Calculations on Bi3S4Cl (space group C2/m, #12) with r2SCAN shifted to the HSE06 gap with spin–orbit coupling yield a calculated absorption edge offset above E_g of 0.30 eV, an E_onset (direct absorption, α = 10/μm) of 1.59 eV, an α_dir(589 nm) of 21 per μm and a theoretical maximum power conversion efficiency of a 0.5 μm thick solar cell from direct absorption of 12.2 %.
Calculations on Mg15Ga (space group P-6m2, #187) with DFT-r2SCAN yield an interband imaginary permittivity ε″ at 3 eV of 2.7 and an interband imaginary permittivity ε″ at 5 eV of 0.51.
With DFT-r2SCAN, we obtain for Sr2Rh2Zn3 (space group C2/m, #12) a formation energy of -0.42 eV/atom.
Calculations on tetragonal LaOF (space group P4/nmm, #129) with DFT-r2SCAN yield an average net Bader charge per La atom of 2.20 e, an average net Bader charge per O atom of -1.36 e and an average net Bader charge per F atom of -0.84 e.
With r2SCAN+U, we obtain for Ca2NiRhO6 (space group P21/c, #14) a NN Rh–O separation of 1.93 Å, a NN Ni–O separation of 2.01 Å and a NN Ca–O separation of 2.30 Å.
Calculations on FeNi4Rh4 (space group I4/mmm) with DFT-r2SCAN yield a colour parameter L* of 87, a CIE a* of 1, a b* value of 2 and a C* (CIELAB color) of 3.
Calculations on Y3Au2In2 (space group Cmmm) with DFT-r2SCAN yield a magnetic moment per atom of 0.00 μ_B/atom.
Calculations on Ti2Ni2In (space group P42/mnm, #136) with DFT-r2SCAN yield a per-atom electron population of the occupied Ti(3d) states of 2.9, a Ti 3d-band center vs. E_F (occupied states) of -1.96 eV, a per-atom electron population of the occupied Ni(3d) states of 8.8, a Ni 3d-band center vs. E_F (occupied states) of -2.30 eV, a per-atom electron population of the occupied In(5s) states of 1.2 and an In 5s-band center vs. E_F (occupied states) of -6.47 eV.
With DFT-r2SCAN, we obtain for VFe2Pd (space group P4/mmm, #123) an average net Bader charge per V atom of 0.97 e, an average net Bader charge per Fe atom of 0.04 e and an average net Bader charge per Pd atom of -1.04 e.
With DFT-r2SCAN, we obtain for C15 NpRu2 a net magnetization of 0.52 T and a DOS spin polarization at E_F of 45 %.
With r2SCAN+rVV10, we obtain for Na3Li3HgBr8 (space group R-3m, #166) an average net Bader charge per Na atom of 0.87 e, an average net Bader charge per Li atom of 0.91 e, an average net Bader charge per Hg atom of 0.75 e and an average net Bader charge per Br atom of -0.76 e.
Calculations on CoNi (space group C2/m) with DFT-r2SCAN yield a local magnetic moment on Co of 2.01 Bohr magnetons and a local magnetic moment on Ni of 0.77 Bohr magnetons. Experiment gives CoNi (Fm-3m) an ordered moment of 1.8 μB (for Co, neutron diffraction) and an ordered moment of 0.6 μB (for Ni, neutron diffraction).
With DFT-r2SCAN, we obtain for Y2PdZn16 (space group R3m) an average net Bader charge per Y atom of 1.65 e, an average net Bader charge per Pd atom of -0.75 e and an average net Bader charge per Zn atom of -0.16 e.
Calculations on Sr4NiSn8 (space group Pmm2, #25) with DFT-r2SCAN yield a V_zz(Ni) of -3.03 ×10²¹ V/m², a Ni quadrupolar asymmetry parameter η_Q of 0.18, a magnitude of e²qQ/h at the Ni site of 11.9 MHz and a highest-frequency Ni NQR line of 5.98 MHz.
Calculations on Tl4Ce3MnSe8 (space group R-3m, #166) with r2SCAN+rVV10 yield a magnetic moment per atom of 0.00 μ_B/atom.
Calculations on YC (space group C2/m) with r2SCAN+rVV10 yield a volume per atom of 17.9 Å3/atom.